DFT results

formula; symmetry; system; theory; remark; result
(CH3)3CNH2(ads) on Ru(0001) at a preadsorbed DMBD coverage of 1.3 nm⁻²; -; 1.59 nm² cell, dmbd: 2,3-dimethylbutadiene; rev-vdW-DF2; "this method missed its lab check on clean surfaces; the clean surface's cell may differ in width"; adsorption energy penalty vs. the clean surface (positive = weaker binding) 0.20 eV
amorphous In-Ga-Zn oxide (In:Ga:Zn = 1:4:1); -; "O atom (bonded to 1 In and 3 Ga; to 1 In and 2 Ga without the defect; 3.20 Å from the defect) at an O vacancy holding one H (charge +1; as H on metal; the missing O was bonded to 2 Ga; nearest metals Ga at 1.8 Å, Ga at 2.4 Å, Zn at 2.7 Å, Ga at 2.9 Å and Zn at 3.0 Å)"; r2SCAN; "such values missed their lab check; a learned potential made the glass"; "C_Q(¹⁷O) -2.62 MHz; ηQ 0.76"
tetragonal SrTiO3; I4/mcm; Ir on Ti's site, charge +2, spin 3/2, about C1 symmetry, nucleus: O with 2 Ti at 1.87 to 2.05 Å and 2 Sr at 2.67 to 2.69 Å, 4.28 Å from the atom with the most spin, mean of 2 alike; DD-PBE0 on HSE06 geometries; some of the distortion may be the host's own; "¹⁷O hyperfine coupling (Axx + Ayy + Azz)/3 -0.43 MHz; uniaxial hyperfine constant b of the oxygen-17 nucleus (A∥ = a + 2b) -0.67 MHz; e²qQ/h for ¹⁷O -0.90 MHz; Voronoi spin population of the atom 0.010 electrons"
HfC; Fm-3m; Ga diffusing by the vacancy mechanism, substituting for C, as a complex with a vacant C site; PBEsol on r²SCAN geometries; not checked against measurements; impurity–vacancy binding energy (positive if attractive) 0.06 eV